DFT results

tetragonal V4GaGe [No. 123] | DFT (PBEsol) | lowest zone-centre optic mode frequency (negative when imaginary) 135.8 1/cm
tetragonal PbO2 [No. 141], +3% biaxial strain parallel to (100), zero out-of-plane strain | PET-MAD-S 1.6 (machine-learned potential) | lowest zone-centre optic mode frequency (negative when imaginary) 81.55 1/cm